TiMo₃N₄ [#194], substitutional S on the N site (S_N) (next to 6 Mo), 1 in 16
functional: DFT-PBEsol
energy of substitution: 1.93 eV

Au₄In₅Sn₃ [#8], substitutional Cd on the In site (Cd_In) (site 3 of 5), 1 in 15
functional: r2SCAN+SOC
remark: doubtful: it includes the strain energy of another functional's geometry
energy of substitution: -0.02 eV

lithium hafnium chloride (Li₂HfCl₆), substitutional Se on the Cl site (Se_Cl) in a sheet, 1 in 24
functional: DFT-HSE06
energy of substitution: 2.94 eV

MgAl₂Se₄ [#121], substitutional Te on the Se site (Te_Se), 1 in 20
functional: DFT (LDA)
remark: doubtful: it includes the strain energy of another functional's geometry
energy of substitution: 0.88 eV